Computed values

At the r²SCAN+U level, the zinc chromium oxide Zn2Cr2O7 (C2/c) shows a g(EF) of 0.042 per eV per atom.

According to r²SCAN+rVV10, Bi3 Sb2 Te1 Y6 (C2/m) has a g(EF) of 0.19 per eV per atom.

According to r²SCAN, intermetallic Mg2Zn2Al (P4/mbm) has a g(EF) of 0.34 per eV per atom.

According to r²SCAN, the zirconium iridium boride Zr4Ir12B15 (P-1) has a g(EF) of 0.18 per eV per atom.

According to r²SCAN+rVV10, the cobalt platinum sulfide CoPtS4 (C2/m) has a g(EF) of 0.25 per eV per atom.

According to r²SCAN, the scandium rhodium indium germanide Sc2Rh5InGe2 (P4/mbm) has a g(EF) of 0.32 per eV per atom.

At the r²SCAN level, the magnesium hafnium indium carbide MgHf4InC2 (P-6m2) shows a g(EF) of 0.39 per eV per atom.

At the r²SCAN level, intermetallic SrAu5 (F-43m) shows a g(EF) of 0.25 per eV per atom.

According to r²SCAN, intermetallic LaRhPtAl2 (P4/nmm) has a g(EF) of 0.49 per eV per atom.

At the r²SCAN level, Pr5Co2B6 (R-3m) shows a g(EF) of 0.28 per eV per atom.

According to r²SCAN, CuAu4Zn2Ge (R-3m) has a g(EF) of 0.26 per eV per atom.

According to r²SCAN, the sodium vanadium phosphide Na8VP4 (Fd-3m) has a g(EF) of 0.17 per eV per atom.

According to r²SCAN, CaMgAu6 (P4/mmm) has a g(EF) of 0.33 per eV per atom.

At the r²SCAN level, intermetallic IrCu3Zn4 (Pmma) shows a g(EF) of 0.33 per eV per atom.

At the r²SCAN level, SrCaAu (Pnma) shows a g(EF) of 0.73 per eV per atom.

According to r²SCAN, intermetallic Co3Ir (P63/mmc) has a g(EF) of 0.76 per eV per atom.